Simulation summary

PBEsol run on tetragonal Ta2W2Co (I4/mmm) (remark: not the ground state) finished: volume per atom = 15 Å^3/atom